r²SCAN+rVV10//rev-vdW-DF2 predicts that the F-transfer step from adsorbed CFO to the Mo(110) surface, CFO* → CO* + F* (remark: not checked against measurements) has a reaction energy with each species adsorbed separately of -1.40 eV.
rev-vdW-DF2 predicts that the reaction RuH(PF2)2* → RuH(PF2)* + PF2* on Ru(0001) (remark: this method puts whole depositions too far uphill) has a reaction energy with each species adsorbed separately of -0.02 eV.
rev-vdW-DF2//r²SCAN+rVV10 predicts that the reaction [C4H12NSi]* + Ru(C6H6)(chd) → [C4H12NSi]Ru(C6H6)* + chd (Ru(C6H6)(chd) = (benzene)(1,3-cyclohexadiene)ruthenium) at a full inhibitor layer of bis(dimethylamino)dimethylsilane (bound by SiMe2(NMe2)2 + H* → SiC4H12N* + C2H7N; 0.7 per nm²) on methylated amorphous SiO2 (a model of SiOCH), with 2.8 Si-CH3 and 1.4 OH per nm² (1.45 nm² cell) (remark: not checked against measurements; one patch of a glass that a learned potential made; the slab may have a lower form) has a reaction energy to the fully separated products, referenced to the separated reactants of 2.18 eV.
optB88-vdW//rev-vdW-DF2 gives the reaction RhF6* + AlH2* → RhF5* + AlH2F* on Rh(111) (remark: this method puts whole depositions too far uphill; a bond is so stretched that an adsorbate may be little more than its pieces) a reaction energy with each species adsorbed separately of -3.35 eV.
r²SCAN+rVV10//rev-vdW-DF2 predicts that the reaction CCHCHCCCH2CC* → CCHCHCCCHCC* + H* on Ir(211) (remark: not checked against measurements) has a reaction energy with each species adsorbed separately of -0.09 eV.
RPBE//r²SCAN+rVV10 predicts that the reaction triazole → C2H2N3* + H* (by N-H scission; triazole = 1,2,4-triazole) on bare tungsten(110) (1.13 nm² supercell) (remark: not checked against measurements) has a ΔE, separated reactants → adsorbed products, annealed surface of -1.15 eV.
HSE06-D3(BJ)//r²SCAN+rVV10 gives the reaction O-Hf(C5H5)(NMe2)2* + O3 → O-Hf(C5H5)(NMe2)(NMeCH2-OOOH)* (oxidant's insertion; following O-H* + HfCp(NMe2)3 → O-Hf(C5H5)(NMe2)2* + HNMe2; the grafted Hf is bonded to two O of the surface) on hydroxylated m-HfO2(-111) (2.3 terminal OH nm⁻², 2.3 bridging OH nm⁻²) (1.31 nm² surface cell) (remark: not checked against measurements) a reaction energy relative to the separated reactants of -2.19 eV and a reaction energy for the lowest-energy site found, from separated reactants to product of -2.50 eV.
r²SCAN+rVV10//rev-vdW-DF2 gives the reaction Mo(cyclo[CCHCHCHCHCH])(C6H6)* → Mo(C6H6)* + cyclo[CCHCHCHCHCH]* on Si-terminated tetragonal MoSi2(112) (remark: this method puts whole depositions too far uphill) a reaction energy with each species adsorbed separately of -1.63 eV.